Task: estimate the PBEsol on r²SCAN+rVV10 geometries result for a freestanding corundum-type Ga₂O₃ (α phase, R-3c) nanosheet with (11-20) faces and a thickness of 7 cation layers (indices based on a 5.0 × 5.0 × 13.4 Å unit cell, bare surfaces) (remark: not checked against measurements).
Answer: specific surface energy (mean of both faces) 1.46 J/m2, energy relative to the bulk β (C2/m) phase 276.6 meV per cation, energy of the crystal that it was cut from relative to the bulk β (C2/m) phase 24.7 meV per cation and magnitude of the vacuum-level step across the film 0.00 eV

Task: estimate the rev-vdW-DF2 result for C–H scission of CpH* to (Cp)* and H* over the CoSi₂(110) facet terminated by cobalt and silicon (remark: not checked against measurements).
Answer: ΔE of reaction with adsorbates at infinite separation 0.21 eV

Task: estimate the r2SCAN result for ZrSi (Cmcm) (remark: not checked against measurements).
Answer: Schottky defect formation energy per formula unit, non-interacting defects 4.55 eV, formation energy of a well-separated antisite pair 8.48 eV, zirconium vacancy-interstitial pair formation energy, defects far apart 11.46 eV and silicon vacancy-interstitial pair formation energy, defects far apart 6.95 eV

Task: estimate the RPBE//r²SCAN+rVV10 result for the reaction O-MoCl4* + iPrOH → O-MoCl3(OiPr)* + HCl (co-reactant's ligand exchange; following O-H* + MoCl5 → O-MoCl4* + HCl; the grafted Mo is bonded to one O of the surface) on OH-terminated α-cristobalite SiO₂(101), 4.9 single SiOH/nm² (surface supercell of 1.63 nm²) (remark: r2SCAN+rVV10 missed its lab check on barriers).
Answer: activation energy from the adsorbed state 0.85 eV, transition-state energy relative to the separated reactants 0.83 eV, Eb,rev referenced to the adsorbed products 0.07 eV and effective energy barrier including the desorption step (largest climb from any state to any later state) 0.85 eV

Task: estimate the HSE06 on r²SCAN geometries result for a Zn atom (bonded to 4 O; 3.28 Å from the defect) at an O vacancy holding two H (charge +2; as one H on metal and a hydroxyl; the missing O was bonded to 2 In and 1 Zn; nearest metals In at 2.1 Å, Zn at 2.1 Å, In at 2.2 Å, Ga at 2.9 Å and Zn at 3.4 Å) in InGaZnO₄ (amorphous, quench rate = 3 K/ps) (remark: such values missed their lab check; a learned potential made the glass; the sign means little, as η is near 1).
Answer: nuclear quadrupole coupling constant C_Q of ⁶⁷Zn -21.7 MHz

Q: What does DD-PBE0 on HSE06 geometries give for nitrogen on the silicon site (N(Si)) in β-N₄Si₃ (charge +2, spin 1/2, about Cs symmetry, nucleus: N with 3 Si at 1.72 to 1.73 Å, 2.8 Å from the atom with the most spin, mean of 2 alike)?
A: The isotropic hyperfine parameter A_iso of ¹⁴N is 1.45 MHz, the ¹⁴N anisotropic hyperfine constant b (A∥ = a + 2b) is 1.15 MHz, the e²Qq/h (¹⁴N) is -2.30 MHz and the integrated spin magnetization in the atom's Voronoi volume is 0.016 electrons.

Q: What does rev-vdW-DF2//r²SCAN+rVV10 give for ZrCp(NMe2)3 adsorbed on chlorinated rutile TiO2(110), with 2.6 terminal Cl and 2.6 bridging Cl per nm² (molecularly adsorbed at 0.87 per nm²) (remark: not checked against measurements; its spin isn't that in which it was relaxed; the program warned about an electronic state; the gap nearly closes, so it's sensitive to the cell and method; depends on the slab's thickness)?
A: The adsorbate binding energy Eb (more negative = stronger binding) is -1.22 eV.

Q: What does r²SCAN+SOC + Boltzmann transport with a constant mean free path give for C40 Ge₂Nb (cell and coordinates from the r²SCAN meta-GGA) (remark: not checked against measurements)?
A: The transverse orbital magnetoresistance ratio averaged over three axes for field times mean free path of 100 T nm is 1.3 %, the transverse orbital magnetoresistance ratio averaged over three axes for field times mean free path of 1000 T nm is 40 %, the longitudinal orbital magnetoresistance Δρ/ρ at Bℓ = 100 T nm, averaged over three axes is 0.63 % and the longitudinal orbital magnetoresistance Δρ/ρ at Bℓ = 1000 T nm, averaged over three axes is 18 %.

Q: What does r²SCAN+rVV10//rev-vdW-DF2 give for CH₃Br(ads) on Si-terminated MoSi₂(112), tetragonal phase (remark: the same calculation in rev-vdW-DF2 missed its lab check on binding energies)?
A: The adsorption Gibbs free energy ΔG_ads(T, p) at T = 200 °C and p = 10 Pa, harmonic approximation is 0.58 eV, the adsorption Gibbs free energy ΔG_ads(T, p) at T = 300 °C and p = 10 Pa, harmonic approximation is 0.78 eV and the adsorption Gibbs free energy ΔG_ads(T, p) at T = 400 °C and p = 10 Pa, harmonic approximation is 0.98 eV.

Q: What does r2SCAN give for an In atom (bonded to 5 O; 3.96 Å from the defect) at an O vacancy (charge 0; the missing O was bonded to 1 In, 1 Ga and 1 Zn; nearest metals Ga at 1.6 Å, Zn at 1.7 Å, In at 2.3 Å, In at 3.0 Å and Zn at 3.1 Å) in amorphous oxide with a metal composition of In:Ga:Zn = 4:2:3 (remark: not checked against measurements; a learned potential made the glass; with the core hole its sign may differ)?
A: The In 1s XPS binding energy shift (initial-state approximation) referenced to the mean of all In sites in the defect-free film is -0.32 eV and the ΔEB(In 1s, initial state) with respect to the same site in the defect-free cell is 0.14 eV.

Q: What does RPBE + dilute-defect thermodynamics give for Si on Pt's site in Pt2Si (I4/mmm) (remark: not checked against measurements)?
A: The apparent activation energy of defect formation at 300 °C in the perfectly stoichiometric compound is 2.63 eV, the effective formation energy at 300 °C with 0.2 at.% excess Pt is 4.20 eV and the effective formation energy at 300 °C with 0.2 at.% excess Si is -0.03 eV.

Q: What does PBE0-D3(BJ) give for the gas-phase reaction SnH3Et → SnH2 + C2H6 (remark: not checked against measurements)?
A: The enthalpy of activation at 298 K (one step) is 213.4 kJ mol⁻¹ and the activation entropy ΔS‡ at T = 298 K and p = 1 bar for a single step is 9 J/(mol K).

Q: What does ωB97M-V//r²SCAN+rVV10 give for the reaction Si2H6(g) + H* → SiH3* + SiH4(g) (exchange with a surface group; the molecule's Si atom gives one of its own H atoms to the leaving group, and takes the surface's) at a surface Si atom on H-terminated Si(001)-(2×1) under +1.5% in-plane strain (surface supercell of 2.44 nm²) (remark: not checked against measurements)?
A: The adsorption energy prior to reaction, negative for binding is -0.51 eV, the energy of the separated products relative to the separated reactants is -0.33 eV, the E(adsorbed products) − E(separated reactants), before desorption is -0.54 eV and the energy cost of desorbing the gaseous product from the surface is 0.21 eV.

Q: What does r²SCAN+rVV10 give for the reaction CF3C2H4SH → C3H4F3S* + H* (by S-H scission) on a-HfO₂ (6.7 OH/nm²) (supercell area of 1.19 nm²) (remark: not checked against measurements; one patch of a glass that a learned potential made; the product is barely a minimum)?
A: The ΔEr for forming the adsorbed products from the non-interacting reactants is -1.05 eV.

Task: estimate the RPBE ΔSCF on r²SCAN+rVV10 geometries result for a surface Ru atom (bonded to O and 9 Ru, and to I of the adsorbate; 1.1 Å below the adsorbate-free surface's top heavy atom; one of 3 alike) beside intact adsorbed HfI4 on (2×2)-O_hcp/Ru(0001) at θ_O = 0.25 (at a coverage of 0.99/nm²) (remark: its lab check passed, but had no case like this; partly dissociated, with a bond stretched by over 18%; a bond of the surface opens).
Answer: Ru 3d5/2 core-level binding energy (CLBE, Fermi-level reference, aligned to one measured peak) 280.09 eV and Ru 3d5/2 relative binding energy (substrate line set to zero) 0.10 eV

Task: estimate the r2SCAN result for oxygen vacancy near the SiO₂/Si(111) interface (3.8 Å deep in the a-SiO₂ layer measured from interface 2, bonded to 2 Si) (remark: one site in one model; the same calculation in HSE06 missed its lab check).
Answer: defect effective U parameter centered on charge state +1 -1.76 eV